Simulation summary

DFT (PBE) predicts that Ta substituting for Ti in TiCoPt2Al2 (Amm2) (1 in 6) has a density of states within about 0.4 eV of the Fermi energy of 0.677 states/eV per atom, a spin polarisation near the Fermi level of 3.10 % and a maximum spin magnetic moment on a single atom of 0.410 Bohr magnetons.
DFT (PBEsol) predicts that Ge2SiC (No. 8) has a density of states within about 0.4 eV of the Fermi energy of 0.089 states/eV per atom.
DFT (PBEsol) predicts that a neutral Ti vacancy in ZrTiC2 (R-3m) (28-atom cell) has a density of states within about 0.4 eV of the Fermi energy of 0.285 states/eV per atom.
rev-vdW-DF2 gives Pd (Fm-3m) (remark: doubtful) a density of states within about 0.4 eV of the Fermi energy of 1.556 states/eV per atom.
DFT (PBEsol) gives Ta5Sb2As2 (No. 12) a density of states within about 0.4 eV of the Fermi energy of 0.370 states/eV per atom and a ΔH_mix relative to Ta5As4 (I4/m) and Ta5Sb4 (I4/m) of -20.01 meV/atom.
DFT (PBEsol) gives a neutral Al-on-Cu antisite in TiCuAl4 (Cmmm) (24-atom cell) a density of states within about 0.4 eV of the Fermi energy of 0.520 states/eV per atom.
DFT (PBEsol) predicts that a neutral C interstitial in Sc6CdIn (P-6m2) (24-atom cell) (remark: doubtful) has a density of states within about 0.4 eV of the Fermi energy of 1.163 states/eV per atom.
DFT (PBEsol) gives an arsenic atom occupying a lead lattice site in Ca2Au2Pb (No. 127) (sublattice concentration 1/6) a density of states within about 0.4 eV of the Fermi energy of 0.406 states/eV per atom.
DFT (PBEsol) predicts that a sulfur atom occupying a nitrogen lattice site in B1 ZrN (sublattice concentration 1/16) has a density of states within about 0.4 eV of the Fermi energy of 0.323 states/eV per atom.
DFT (PBE) predicts that a sulfur atom occupying a nitrogen lattice site (site 1 of 3) in Zr6CN3 (No. 146) (sublattice concentration 1/9) has a density of states within about 0.4 eV of the Fermi energy of 0.527 states/eV per atom.
DFT (PBEsol) gives a neutral Nb vacancy (site 1 of 2) in TaNb3N4 (Imm2) (32-atom cell) a density of states within about 0.4 eV of the Fermi energy of 0.278 states/eV per atom.
rVV10 predicts that the neutral antimony vacancy in Ge2InSbTe5 (No. 156) (36-site supercell) (remark: doubtful) has a density of states within about 0.4 eV of the Fermi energy of 0.357 states/eV per atom.